Calculated properties

Sr2Zr7O16 [No. 148], strontium-on-zirconium antisite defect (SrZr), 18f site at (0.0, 0.37, 0.89) by r2SCAN with HSE06 band edges (remark: further charges may be stable) => ZPL (e⁻ capture at q = -1) 4.46 eV, lattice relaxation energy for electron capture by the -1 charge state 1.23 eV, avg. phonon energy (e⁻ capture at q = -1) 54 meV, lower-bound estimate of the Huang–Rhys parameter S for electron trapping in charge state -1 22.8, classical NMP barrier (e⁻ capture, initial charge state -1) 2.13 eV, photoluminescence peak energy for radiative recombination of a conduction-band electron with the defect in charge state -1 3.24 eV
LaY7O12 [No. 15], oxygen vacancy (VO), 8f site at (0.13, 0.36, 0.03) by r2SCAN with HSE06 band edges => zero-phonon transition energy for hole capture by the q = +1 defect 3.03 eV, Franck–Condon shift for hole capture at charge +1 0.95 eV, avg. phonon energy (h⁺ capture at q = +1) 49 meV, lower-bound estimate of the Huang–Rhys parameter S for hole trapping in charge state +1 19.5, classical barrier for nonradiative hole capture in charge state +1 1.15 eV, Eem (radiative h⁺ capture, initial charge +1) 2.09 eV
ordered CuBSe0.5S1.5 [No. 5], sulfur vacancy (VS), 4c lattice site at (0.25, 0.77, 0.31) in reduced coordinates by r2SCAN with HSE06 band edges (remark: further charges may be stable) => zero-phonon transition energy for hole capture by the q = -1 defect 1.59 eV, Franck–Condon shift for hole capture at charge -1 0.15 eV, avg. phonon energy (h⁺ capture at q = -1) 49 meV, lower-bound estimate of the Huang–Rhys parameter S for hole trapping in charge state -1 3.0, classical barrier for nonradiative hole capture in charge state -1 3.56 eV, Eem (radiative h⁺ capture, initial charge -1) 1.44 eV
Te2SO7 [No. 31], chlorine on the oxygen site (ClO), site 4b, x/a = 0.24, y/b = 0.91, z/c = 0.87 by r2SCAN+rVV10 with HSE06 band edges => zero-phonon transition energy for hole capture by the q = 0 defect 3.15 eV, Franck–Condon shift for hole capture at charge 0 1.62 eV, avg. phonon energy (h⁺ capture at q = 0) 43 meV, lower-bound estimate of the Huang–Rhys parameter S for hole trapping in charge state 0 37.9, classical barrier for nonradiative hole capture in charge state 0 0.36 eV, Eem (radiative h⁺ capture, initial charge 0) 1.53 eV